Ni on Hf's site in monoclinic HfO2 (P21/c) (charge +1, spin 1/2, about C1 symmetry, nucleus: Hf with 7 O at 2.03 to 2.40 Å, 2.4 Å from the atom with the most spin) was studied in r²SCAN on HSE06 geometries (remark: hardly checked against measurements for such a metal; a lower, rearranged state exists; the ground state is unsure; the isotropic part lacks core polarization), where its Hf-177 isotropic HFCC equals -11.3 MHz and its axial hyperfine constant b of hafnium-177 with A∥ = a + 2b equals -0.57 MHz.

Within r²SCAN+rVV10, SiMe3Cl adsorbed on GaN(0001), with NH2 on three in four of the top Ga atoms and NH3 on the rest (molecularly adsorbed at 0.95 per nm²) (remark: the slab has an unscreened polarization field) is found to have a net atoms-in-molecules (Bader) charge on the adsorbate of 0.00 e and a vacuum-level change caused by the adsorbate of -0.39 eV.

Within RPBE//rev-vdW-DF2, H atom transfer from adsorbed CH3O to the Si-terminated C54-TiSi2(111) surface, leaving HCHO* is found to have a forward activation barrier from the adsorbed reactant of 1.30 eV.

Within transition-state theory on r²SCAN+rVV10, the reaction Si-H* + SiCl4 → Si-SiCl3* + HCl on Si(110) slab with one H adsorbed on each Si atom of the top layer (10 Pa gas pressure, 1.25 nm² cell) (remark: this method missed its lab check on sticking probabilities; with estimated vibrations) is found to have a log10 of the prefactor of the reaction from the adsorbed state in s⁻¹ at 250 °C of 11.9 and a common logarithm of the forward reaction rate coefficient (per second, from the adsorbed state) at 250 °C of -14.9.

The band of the Si-O stretch of OH bonded to Si (mixed with the motion of the slab's own bonds; the lower in wavenumber of 2 such; one mode per cell) at the reacting site after the step O-H* + SiMe2(NMe2)2 → O-SiMe2(NMe2)* + HNMe2 on α-cristobalite SiO2(101) surface with 4.9 single silanol groups per nm² (cell covering 1.6 square nanometres) was studied in PBEsol (remark: not checked against measurements; the product may have lower forms; rough, from few k-points), where its IR intensity per cell summed over both in-plane directions equals 200 km/mol.

Within transition-state theory on optB88-vdW//r²SCAN+rVV10, MoCl5 adsorbed on a full inhibitor layer of acetylacetone (enol) (bound by Hacac → C5H7O2* + ½ H2; 2.7 per nm²), less one molecule per cell, on clean W(110) surface (cell footprint 1.48 nm²) (remark: not checked against measurements; with estimated vibrations) is found to have an Arrhenius E_des for intact molecular desorption at 400 °C of 6.01 eV, a log10 of the rate constant for non-dissociative desorption in s⁻¹ at 250 °C of -39.2, a log10 of the rate constant for non-dissociative desorption in s⁻¹ at 400 °C of -26.3 and a log10 of the rate constant for non-dissociative desorption in s⁻¹ at 550 °C of -18.1.

polar orthorhombic (Pca21) HfO2 with Ca on 3.12% of the cation sites and compensating vacancies on 1.56% of the O sites ((001) film at 0% biaxial strain, one quasi-random Hf31CaO63 cell, uniform polarization reversal with oxygen crossing the cation planes, through Pbcm) was studied in HSE06 on r²SCAN+rVV10 geometries, where its calculated energy gap (at the transition state) equals 4.9 eV.

the gas-phase ion-pair formation e⁻ + nPrCOOH → nPr⁺ (rearranged) + HOCO⁻ + e⁻ (parent molecule: butyric acid) was studied in CCSD(T)//ωB97X-D3(BJ) (remark: not checked against measurements), where its thermodynamic threshold energy at 0 K equals 9.80 eV.